Calculated properties

trigonal SiC (space group No. 156) (strained +2.25% in shear between [11-20] and [0001]) was studied in HSE06, where its mean nearest-neighbour (NN) spacing equals 1.874 Å, its shortest C nearest-neighbour distance equals 1.873 Å and its largest C–ligand distance in the first coordination shell equals 1.889 Å.

ScTi2As (space group Cmcm) (on the lattice of ScZr2As) was studied in r²SCAN, where its mean nearest-neighbour (NN) spacing equals 2.761 Å and its avg. NN distance at the Ti site (10 neighbors) equals 3.069 Å.

tetragonal Na2PbSiSe4 (space group No. 121) (lattice fixed to that of Na2BaSiSe4) was studied in HSE06, where its mean nearest-neighbour (NN) spacing equals 2.541 Å and its avg. NN distance at the Pb site (18 neighbors) equals 3.888 Å.

Within HSE06+D3, Cl (space group Cmce) (+2.25% uniaxial strain along [100], other dimensions held) is found to have a mean nearest-neighbour (NN) spacing of 1.971 Å, a shortest Cl nearest-neighbour distance of 1.971 Å and a largest Cl–ligand distance in the first coordination shell of 1.971 Å.

monoclinic La2Zr2O7 (space group No. 12) (under biaxial strain of +3% in the (001) plane, other dimensions fixed) was studied in HSE06, where its mean nearest-neighbour (NN) spacing equals 2.081 Å, its shortest O nearest-neighbour distance equals 1.989 Å and its largest O–ligand distance in the first coordination shell equals 2.055 Å.

Within PBEsol, orthorhombic Ru5Ge (space group No. 65) (lattice fixed to that of Ni5Ge) is found to have a mean nearest-neighbour (NN) spacing of 2.440 Å and an avg. NN distance at the Ru site (12 neighbors) of 2.475 Å.

Within r²SCAN, orthorhombic CaAuGa (space group No. 62) (strained +1.8% in shear between [001] and [100]) is found to have a mean nearest-neighbour (NN) spacing of 2.785 Å, a shortest Ca nearest-neighbour distance of 3.064 Å and a largest Ca–ligand distance in the first coordination shell of 3.829 Å.

trigonal CaRh2O6 (space group No. 162) (lattice fixed to that of SrRh2O6) was studied in r²SCAN, where its mean nearest-neighbour (NN) spacing equals 2.024 Å and its avg. NN distance at the Ca site (6 neighbors) equals 2.486 Å.

hexagonal CrN (space group No. 194) ([1-100] axis strained by -3%, remaining dimensions unchanged) was studied in r²SCAN, where its mean nearest-neighbour (NN) spacing equals 1.978 Å, its shortest Cr nearest-neighbour distance equals 1.972 Å and its largest Cr–ligand distance in the first coordination shell equals 2.010 Å.

tetragonal ordered Hf0.5Zr0.5SiO4 (space group No. 111) (lattice fixed to that of HfZrTi2O8) was studied in HSE06, where its mean nearest-neighbour (NN) spacing equals 1.926 Å and its avg. NN distance at the Si site (4 neighbors) equals 1.887 Å.

triclinic C8H6BrN3O2 (space group No. 2) (under biaxial strain of +2.4% in the (001) plane, other dimensions fixed) was studied in r2SCAN+D3(BJ), where its mean nearest-neighbour (NN) spacing equals 1.215 Å, its shortest Br nearest-neighbour distance equals 1.896 Å and its largest Br–ligand distance in the first coordination shell equals 1.896 Å.

Within r²SCAN, monoclinic Sc3CoRh2Pt6 (space group No. 12) (under biaxial strain of -3.6% in the (001) plane, other dimensions fixed) is found to have a mean nearest-neighbour (NN) spacing of 2.683 Å, a shortest Rh nearest-neighbour distance of 2.682 Å and a largest Rh–ligand distance in the first coordination shell of 2.804 Å.

Within PBEsol, trigonal TiVNbN3 (space group No. 156) (lattice fixed to that of TiVCrN3) is found to have a mean nearest-neighbour (NN) spacing of 2.046 Å and an avg. NN distance at the Nb site (6 neighbors) of 2.123 Å.

orthorhombic SbGaO3 (space group No. 62) (lattice fixed to that of SbInO3) was studied in r²SCAN, where its mean nearest-neighbour (NN) spacing equals 1.936 Å and its avg. NN distance at the Ga site (6 neighbors) equals 2.199 Å.

Within r²SCAN, Sn4Zn4Se7Te (space group P3m1) (on the lattice of Hg4Zn4Se7Te) is found to have a mean nearest-neighbour (NN) spacing of 2.559 Å and an avg. NN distance at the Sn site (4 neighbors) of 2.804 Å.

triclinic ZrSnPt2Se8 (space group No. 1) (under biaxial strain of +2% in the (001) plane, other dimensions fixed) was studied in r2SCAN+rVV10, where its mean nearest-neighbour (NN) spacing equals 2.562 Å, its shortest Zr nearest-neighbour distance equals 2.608 Å and its largest Zr–ligand distance in the first coordination shell equals 2.804 Å.

Within HSE06+D3, monoclinic ZrSe3 (space group No. 11) ([001] axis strained by +1.6%, remaining dimensions unchanged) is found to have a mean nearest-neighbour (NN) spacing of 2.530 Å, a shortest Zr nearest-neighbour distance of 2.725 Å and a largest Zr–ligand distance in the first coordination shell of 2.872 Å.

orthorhombic C16H8Se3 (space group No. 19) (lattice fixed to that of C16H8S3) was studied in r2SCAN+D3(BJ), where its mean nearest-neighbour (NN) spacing equals 1.258 Å and its avg. NN distance at the Se site (2 neighbors) equals 1.863 Å.

tetragonal Au4Cu3Hg (space group No. 139) (lattice fixed to that of Au4Cu3Zn) was studied in PBEsol, where its mean nearest-neighbour (NN) spacing equals 2.641 Å and its avg. NN distance at the Hg site (12 neighbors) equals 2.805 Å.

monoclinic PbCd3S4 (space group No. 6) (under biaxial strain of +2.25% in the (001) plane, other dimensions fixed) was studied in HSE06, where its mean nearest-neighbour (NN) spacing equals 2.611 Å, its shortest S nearest-neighbour distance equals 2.575 Å and its largest S–ligand distance in the first coordination shell equals 2.971 Å.

Within r²SCAN, In3Ga2N5 (space group C2/m) (on the lattice of In3Al2N5) is found to have a mean nearest-neighbour (NN) spacing of 2.156 Å and an avg. NN distance at the Ga site (6 neighbors) of 2.156 Å.

Within HSE06+D3, In3GaSe4 (space group R3m) (+2% biaxial strain in the (0001) plane, other dimensions held) is found to have a mean nearest-neighbour (NN) spacing of 2.617 Å, a shortest In nearest-neighbour distance of 2.633 Å and a largest In–ligand distance in the first coordination shell of 2.792 Å.

Within HSE06, cubic NbIrSi (space group No. 216) (lattice fixed to that of NbIrGe) is found to have a mean nearest-neighbour (NN) spacing of 2.582 Å and an avg. NN distance at the Si site (4 neighbors) of 2.582 Å.

Within r²SCAN, trigonal ordered Ga1.75Al0.25NP (space group No. 156) (strained +1.12% in shear between [0001] and [11-20]) is found to have a mean nearest-neighbour (NN) spacing of 2.084 Å.

trigonal PbGeSeO6 (space group No. 149) ([0001] axis strained by +1.5%, remaining dimensions unchanged) was studied in HSE06, where its mean nearest-neighbour (NN) spacing equals 1.897 Å, its shortest Pb nearest-neighbour distance equals 2.580 Å and its largest Pb–ligand distance in the first coordination shell equals 2.580 Å.

orthorhombic V2CoGa (space group No. 71) (strained +2.25% in shear between [001] and [010]) was studied in r²SCAN, where its mean nearest-neighbour (NN) spacing equals 2.473 Å, its shortest Ga nearest-neighbour distance equals 2.473 Å and its largest Ga–ligand distance in the first coordination shell equals 3.004 Å.

orthorhombic Y3GaO6 (space group No. 36) (under biaxial strain of +2% in the (001) plane, other dimensions fixed) was studied in HSE06, where its mean nearest-neighbour (NN) spacing equals 2.043 Å, its shortest Y nearest-neighbour distance equals 2.210 Å and its largest Y–ligand distance in the first coordination shell equals 2.654 Å.

rhombohedral PbMg2As2O8 (space group No. 148) (lattice fixed to that of BaMg2As2O8) was studied in HSE06, where its mean nearest-neighbour (NN) spacing equals 1.847 Å and its avg. NN distance at the Pb site (12 neighbors) equals 3.092 Å.

Mg4RhPd2Ag (space group R-3m) (on the lattice of Mg4RhNi2Ag) was studied in r²SCAN, where its mean nearest-neighbour (NN) spacing equals 2.644 Å and its avg. NN distance at the Pd site (14 neighbors) equals 2.867 Å.

orthorhombic LiMgLa2Ru2Si4 (space group No. 21) (under biaxial strain of +3% in the (001) plane, other dimensions fixed) was studied in r²SCAN, where its mean nearest-neighbour (NN) spacing equals 2.636 Å, its shortest Mg nearest-neighbour distance equals 2.573 Å and its largest Mg–ligand distance in the first coordination shell equals 2.573 Å.

A two-dimensional structure of HfS2 was studied in r²SCAN, where its mean nearest-neighbour (NN) spacing equals 2.541 Å, its thickness d from the bottommost to the topmost atom equals 2.859 Å, its lattice constant a equals 3.638 Å and its avg. NN distance at the Hf site (6 neighbors) equals 2.541 Å.

monoclinic Cu2HfTe3 (space group No. 12) ([100] axis strained by -3.6%, remaining dimensions unchanged) was studied in HSE06, where its mean nearest-neighbour (NN) spacing equals 2.615 Å, its shortest Te nearest-neighbour distance equals 2.583 Å and its largest Te–ligand distance in the first coordination shell equals 3.038 Å.